Calculated properties

Crystal	Symmetry	Theory	Remark	Net moment [μB/atom]	expt.
brownmillerite Sr$_2$Co$_2$O$_5$	Ima2, orthorhombic	vdW-DF3-opt2	-	0.13	-
Ba$_2$GdInSe$_5$	Cmc2$_1$, orthorhombic	r²SCAN+D3	in its own antiferromagnetic order	0.00	-
CuAl$_2$O$_4$ spinel	-	RPBE	-	0.14	-
CdCr$_2$S$_4$ thiospinel	-	DFT-LDA	in its own antiferromagnetic order	0.00	saturation moment per atom 0.843 μB (spinel)
cubic Laves phase LaRh$_2$	-	vdW-DF2	-	0.00	-
GdIn3	Pm-3m	revPBE+D3	in its own antiferromagnetic order	0.00	-
CeCoIn$_5$	P4/mmm, tetragonal	HSE06+D3	in its own antiferromagnetic order	0.00	-
magnetite (Fe$_3$O$_4$)	-	r²SCAN+rVV10	-	0.57	saturation moment per atom 0.586 μB (approximate)
Heusler Rh$_2$MnSn	Fm-3m, cubic	LAK	-	1.27	saturation moment per atom 0.775 μB (L21, spontaneous magnetisation at 4.2 or 5 K)
NbMn$_2$ Laves phase	-	r²SCAN	in its own antiferromagnetic order	0.00	-
Gd3Ga5O12	Ia-3d	BLYP	in its own antiferromagnetic order	0.00	-
CuF	F-43m	DFT-LDA	-	0.00	-
TiNiSb	F-43m	revPBE	-	0.00	-
URu2Si2	I4/mmm	r²SCAN	-	0.47	-
CuFeS$_2$	I-42d, tetragonal	BEEF-vdW	in its own antiferromagnetic order	0.00	-
triclinic CuWO$_4$	-	PBE0	in its own antiferromagnetic order	0.00	-
Na2MnGe2Se6	I4/mcm	r²SCAN	in its own antiferromagnetic order	0.00	-
A15 Nb$_3$Pb	Pm-3n, cubic	vdW-DF3-opt2	-	0.00	-
CuCd(SeO$_3$)$_2$	P2$_1$/c, monoclinic	r²SCAN+D4	in its own antiferromagnetic order	0.00	-
perovskite RbCoF$_3$	-	optB88-vdW	in its own antiferromagnetic order	0.00	-
zircon-type YCrO$_4$	-	HSE	in its own antiferromagnetic order	0.00	-
B2 CoAl	-	BEEF-vdW	-	0.00	-
Heusler Pd$_2$HfIn	-	rVV10	-	0.00	-
Ce$_7$Ni$_3$	P6$_3$mc, hexagonal	r²SCAN	in its own antiferromagnetic order	0.00	-
Nb$_3$Au	Pm-3n, cubic	rVV10	-	0.00	-
Cu3Mg(OH)6Cl2	P-3m1	optB86b-vdW	-	0.17	-
C15 TaCo$_2$	Fd-3m, cubic	BLYP	-	0.21	-
rock-salt MnO	Fm-3m	PBE0	in its own antiferromagnetic order	0.00	-
TiBr$_2$	P-3m1, trigonal	B3LYP	it relaxed far from the starting structure; in its own antiferromagnetic order	0.00	-
Eu3S4	I-43d	PBE0	in its own antiferromagnetic order	0.00	-
C15 HfV$_2$	Fd-3m, cubic	DFT-LDA	-	0.00	-
Magnéli phase Ti$_4$O$_7$	-	GGA-PBEsol	-	0.06	-